With DFT-r2SCAN, we obtain for TcCdO4Cl [C2/m, #12] (remark: has imaginary modes; without LO-TO splitting) a highest zone-center phonon frequency of 972 cm⁻¹. Calculations on PtNiSi2 [P2_1/m, #11] with DFT-r2SCAN (remark: without LO-TO splitting) yield a highest zone-center phonon frequency of 412 cm⁻¹. Calculations on H9Si3N [P-1, #2] with r2SCAN+rVV10 (remark: without LO-TO splitting) yield a highest zone-center phonon frequency of 2232 cm⁻¹. With r2SCAN+rVV10, we obtain for PdTlLi2Br6 [P-1, #2] (remark: without LO-TO splitting) a highest zone-center phonon frequency of 282 cm⁻¹. Calculations on OsTb6I10 [P-1, #2] with r2SCAN+rVV10 (remark: without LO-TO splitting) yield a highest zone-center phonon frequency of 177 cm⁻¹. Calculations on LaAs2P3 [P21/m] with DFT-r2SCAN (remark: without LO-TO splitting) yield a highest zone-center phonon frequency of 469 cm⁻¹. With DFT-r2SCAN, we obtain for β1-ZnNi (remark: without LO-TO splitting) a highest zone-center phonon frequency of 264 cm⁻¹. With PBEsol+U, we obtain for AgRu2P4O14 [P-1, #2] (remark: without LO-TO splitting) a highest zone-center phonon frequency of 1173 cm⁻¹.